Se vacancy with added F near the interface of h-BN on monolayer WSe2, distance to interface 1 = 1.6 Å, in 1L-WSe2 by HSE06+D3(BJ) (remark: one site in one model; one charge is only metastable; includes a wider rearrangement of the stack; this method missed its lab check) -> E(-1/-2) − Ev, 1L-WSe2 2.00 eV
O vacancy near the interface of a-Al2O3 on ML WSe2, 3-coordinated site (all Al) in amorphous Al2O3, 4.8 Å away from interface 1 by HSE06+D3(BJ) (remark: one site in one model; includes a wider rearrangement of the stack; a lower structure may be missing; this method missed its lab check) -> E(+2/0) − Ev, 1L-WSe2 1.15 eV, adiabatic (+2/0) trap level below the monolayer WSe2 conduction band 0.60 eV, +2/0 CTL referenced to the VBM of amorphous Al2O3 3.48 eV, (+2/0) charge transition level below the CBM of amorphous Al2O3 1.96 eV